Computed values

* Ge3C (P-4m2): OFR2 DOS within ~0.4 eV of EF 0.104 states/eV per atom
* SnC (P42/mnm), +1% uniaxial strain along [001]: r²SCAN lowest Γ-point phonon frequency excluding acoustic modes (imaginary reported as negative) 49.67 cm^-1